Calculated properties

* S3 Sr2 Y1 in P-3m1, trigonal: DFT-PBEsol K_0 68 GPa